Calculated properties

According to PET-OMat-S (machine-learned potential), tetragonal Ti4PtLi (P4/mmm, No. 123) (-0.8% biaxial strain in the (110) plane) has a lowest ω_opt(Γ) (< 0 if imaginary) of 103.2 1/cm.